Computed values

LAK on r2SCAN geometries run on low-density amorphous InGaZnO4 (5.53 g/cm³), Zn atom (with a share of the trapped electrons; neighbours O at 2.01, 2.05 and 2.14 Å; nearest metal Ga at 2.42 Å; 3.24 Å from the defect) at interstitial H (charge -1; as a hydroxyl; nearest metals Zn at 2.4 Å, Zn at 2.6 Å, In at 2.8 Å, Zn at 3.2 Å and In at 3.3 Å) (remark: such values missed their lab check; a learned potential made the glass; metals trap two of the electrons, and in HSE06 such forms are almost never as stable as charge +1; the sign means little, as η is near 1) finished: zinc-67 quadrupolar coupling C_Q = -27.7 MHz, η_Q = 0.90